When Na2Nb4O11 (Cc) is calculated with r2SCAN, the electron effective mass m* is 1.70 m0. We ran r2SCAN on Zn$_5$SeS$_4$ (I-4m2, No. 119) and found that its electron effective mass m* is 0.19 m0. We ran r2SCAN+rVV10 on C$_{12}$H$_{16}$N$_3$O$_2$ (C2/c, No. 15) and found that its electron effective mass m* is 18.00 m0. When AcCdPO (P4/nmm, No. 129) is calculated with r2SCAN, the electron effective mass m* is 0.32 m0.